compound & symmetry & case & method & workfunction [eV] \\
\hline
cubic LiCd & Fd3̄m & (001) face, 11.3 Å film & LDA & 3.59 \\
krutaite (copper diselenide) & - & (001) face, 9.1 Å film & PBE & 5.03 \\